* CuNiGaF6 (P-31c), at 300 K: r2SCAN+U lattice thermal conductivity within one 100 nm grain (a) 2.3 W/(m K), lattice thermal conductivity within one 100 nm grain (b) 2.3 W/(m K), lattice thermal conductivity within one 100 nm grain (c) 0.97 W/(m K)